Computed values

Sr2Bi2Se5 (space group P-3m1) was studied in r2SCAN+rVV10, where its highest phonon frequency ω_max equals 212 cm⁻¹, its ωLO,max at Γ equals 212 cm⁻¹, its average phonon frequency equals 111 cm⁻¹, its Debye temperature from the mean phonon frequency equals 212 K, its width of the widest forbidden frequency range between phonon bands equals 0 cm⁻¹ and its zero-point energy correction equals 20.6 meV per atom.
Within r2SCAN, BaCaCuO3 (space group C2/m, No. 12) is found to have a highest phonon frequency ω_max of 568 cm⁻¹, an ωLO,max at Γ of 568 cm⁻¹, an average phonon frequency of 263 cm⁻¹, a Debye temperature from the mean phonon frequency of 504 K, a width of the widest forbidden frequency range between phonon bands of 0 cm⁻¹ and a zero-point energy correction of 48.9 meV per atom.
Within r2SCAN, Pr3Si2S8I (space group C2/c, No. 15) is found to have a highest phonon frequency ω_max of 578 cm⁻¹, an ωLO,max at Γ of 578 cm⁻¹, an average phonon frequency of 226 cm⁻¹, a Debye temperature from the mean phonon frequency of 434 K, a width of the widest forbidden frequency range between phonon bands of 103 cm⁻¹ and a zero-point energy correction of 42.1 meV per atom.
Within r2SCAN, Zn2SnSiAs4 (space group I-42m, No. 121) is found to have a highest phonon frequency ω_max of 413 cm⁻¹, an ωLO,max at Γ of 413 cm⁻¹, an average phonon frequency of 185 cm⁻¹, a Debye temperature from the mean phonon frequency of 356 K, a width of the widest forbidden frequency range between phonon bands of 106 cm⁻¹ and a zero-point energy correction of 34.5 meV per atom.